Calculated properties

[EAM (force field)] Al12Ag3Au in Im-3m: Debye temperature (elastic) = 293.6 K
[PBE] AlGa3Sb4 in P-43m (remark: doubtful: the smearing may have much effect on the result): Debye temperature (elastic) = 243.8 K
[rigid-ion Morse (force field)] BaSrZrTiO6 in I-4 (remark: doubtful): Debye temperature (elastic) = 556.7 K
[PET-OMat-S (machine-learned potential)] Ba2Mg3Hf2Co2 in P2/m: Debye temperature (elastic) = 205.0 K